DFT results

When substitutional La on the Al site neighboring substitutional Zr on the Al site in sapphire (Al2O3) (charge +2, spin 1/2, about C1 symmetry, nucleus: O with 4 Al at 1.83 to 1.97 Å, 2.73 Å from the atom with the most spin) is calculated with HSE06 hybrid DFT, the isotropic ¹⁷O hyperfine coupling a is -4.17 MHz, the axial ¹⁷O hyperfine coupling b (A∥ = a + 2b) is -4.85 MHz, the quadrupole coupling eQVzz/h of ¹⁷O is 2.16 MHz, the field-gradient asymmetry η is 0.66, the net spin on the atom (in its Voronoi cell) is 0.026 electrons and the net s spin on the atom (in its PAW sphere) is 0.001 electrons.
We ran HSE06 hybrid DFT on substitutional Br on the O site in monoclinic HfO2 (charge 0, spin 1/2, on the O site with 3 Hf at a mean 2.08 Å, about C1 symmetry, nucleus: O with 4 Hf at 2.08 to 2.29 Å, 2.08 Å from the atom with the most spin) and found that its isotropic ¹⁷O hyperfine coupling a is 0.72 MHz, its axial ¹⁷O hyperfine coupling b (A∥ = a + 2b) is -7.08 MHz, its quadrupole coupling eQVzz/h of ¹⁷O is -0.51 MHz, its field-gradient asymmetry η is 0.55, its net spin on the atom (in its Voronoi cell) is 0.079 electrons and its net p spin on the atom (in its PAW sphere) is 0.017 electrons.